Simulation summary

Experiment gives TlMo6Se8 (R-3) a band gap of 0 eV (Chevrel, PbMo6S8 type, a metal, no gap). Chevrel-phase TlMo6Se8 was studied in r2SCAN, where its calculated band gap equals 0.00 eV. trigonal KBa2Nb3O9 (space group No. 164) was studied in r2SCAN, where its E_form equals -3.03 eV atom⁻¹. tetragonal SrCo2(AsO4)2 (space group No. 110) was studied in r2SCAN+U, where its highest magnetic moment on any atom equals 2.61 Bohr magnetons, its magnetization equals 0.00 T and its ferromagnetic stabilization energy relative to the lowest competing magnetic order equals -5 meV per magnetic atom. A (3 3 1) slab of cubic Mg3HgS4 (space group No. 215) was studied in r2SCAN+rVV10 (remark: may be polar), where its specific surface energy equals 0.82 J m⁻². orthorhombic Ta3SiTe6 (space group No. 62) (scheme: MBD-FI, parts: layers) was studied in HSE06+TS (on r2SCAN+rVV10's structures), where its exfoliation energy from HSE06 with the Tkatchenko–Scheffler correction equals 30.2 meV/Å^2. Within r2SCAN, a neutral Tl-site vacancy in orthorhombic Ho6TlGa2 (space group No. 71) (in the thallium-rich limit) is found to have a defect formation energy of 2.09 eV. Ca3Al2O6 (space group I4/mmm) was studied in r2SCAN, where its compression modulus equals 150 GPa. Within r2SCAN, tetragonal SnSiS4 (space group No. 82) is found to have an E_form of -0.59 eV atom⁻¹. A (10-11) slab of rhombohedral Y3Pd2 (space group No. 148) was studied in r2SCAN+rVV10, where its specific surface energy equals 1.21 J m⁻². A (2 1 1) slab of cubic WRu2Be (space group No. 225) was studied in r2SCAN, where its work function Φ equals 4.43 eV. Be8Sn8SbAs12P3 (space group C2) was studied in r2SCANh, where its net magnetization equals 0.00 μB per atom. The Mn interstitial in monoclinic Al2Si2O7 (space group No. 15) was studied in the study of a defect (r2SCAN, against HSE06's band edges), where its defect formation energy E_f (EF at midgap, most favorable chemical potentials) equals 2.16 eV and its interstitial formation energy at mid-gap (elemental reference) equals 2.13 eV. The (111) surface of CaSc2Au3 (space group P4/mmm) was studied in r2SCAN, where its specific surface energy equals 1.11 J m⁻². A (2 1 0) slab of tetragonal Pr2HgSi2 (space group No. 127) was studied in r2SCAN, where its specific surface energy equals 0.96 J m⁻². In experiments on Mg4Al3 (phase not stated), the density is 2.15 g/cm³. Within r2SCAN, Mg4Al3 (space group P6/mmm) is found to have a mass density of 2.13 g/cm³, a formation energy with respect to competing phases of 39 meV per atom, a crystal binding energy relative to isolated atoms of 2.50 eV atom⁻¹ and a density of states at the Fermi level of 0.43 per eV per atom. A (1 2 1) slab of tetragonal platinum(II) sulfide (space group No. 84) was studied in RPBE (remark: on (121), C next to Pt, O to S), where its DFT-RPBE CO2 dissociation barrier starting from the gas-phase molecule equals 1.656 eV and its RPBE dissociative adsorption energy of CO2 (adjacent fragments) equals 0.79 eV. rhombohedral PbMgO3 (space group No. 148) was studied in r2SCAN (remark: without LO-TO splitting), where its highest phonon wavenumber at q = 0 (without LO–TO splitting) equals 571 1/cm. Within r2SCAN, La35YMo6O72 (space group P1) is found to have a net magnetization of 0.00 μB per atom. Within r2SCAN, Sr2MnAs2 (space group Cmc21) is found to have a mass density of 4.52 g/cm³, a formation energy with respect to competing phases of 26 meV per atom and a crystal binding energy relative to isolated atoms of 3.67 eV atom⁻¹. Within r2SCAN, monoclinic Ag2Au8In (space group No. 12) is found to have a mean atomic volume of 18.7 Å³/atom. Within r2SCAN0, Ba23Sr8AgO32 (space group P4/mmm) is found to have a mass density of 5.86 g/cm³ and a formation energy with respect to competing phases of 62 meV per atom. rhombohedral UNbC2 (space group No. 166) was studied in r2SCAN, where its compression modulus equals 217 GPa. A (11-22) slab of hexagonal Nb5Ga4 (space group No. 193) was studied in LDA, where its specific surface energy equals 2.31 J m⁻². Within r2SCAN, the (011) surface of BaPd4B (space group Pnma) is found to have a specific surface energy of 1.04 J m⁻². Within r2SCAN, Ca2LaCd3 (space group Cmmm) is found to have a mass density of 5.35 g/cm³, a formation energy with respect to competing phases of 27 meV per atom, a crystal binding energy relative to isolated atoms of 2.27 eV atom⁻¹ and a density of states at the Fermi level of 0.68 per eV per atom. Within r2SCAN+rVV10, a (0001) slab of trigonal U2C2Se (space group No. 164) is found to have a specific surface energy of 1.28 J m⁻². orthorhombic CuSbTe (space group No. 62) was studied in r2SCAN, where its formation energy of the most stable exchange antisite pair equals 0.96 eV. monoclinic thallium molybdate (space group No. 5) was studied in r2SCAN+rVV10, where its net magnetization equals 0.00 μB per atom. The (010) surface of Gd3Zn11 (space group Immm) was studied in r2SCAN, where its specific surface energy equals 1.26 J m⁻². orthorhombic Co2Ir (space group No. 63) was studied in r2SCAN, where its E_form equals 0.03 eV atom⁻¹. Within a learned potential, tetragonal ZnIn2SnP4 (space group No. 121) (pair: Sn Zn) is found to have a lowest two-atom swap energy from a machine-learned potential (MLIP-relaxed cells, no DFT relaxation) of 0.93 eV and a MLIP energy of the most stable alternative ordering relative to the crystal (smallest cells, or any cell if clearly below the crystal, relaxed with the MLIP but not DFT) of 1 meV per atom. Within r2SCAN+rVV10, hexagonal Nd6OsTe2 (space group No. 189) (remark: 4f moments left out) is found to have a net magnetization of 0.00 μB per atom.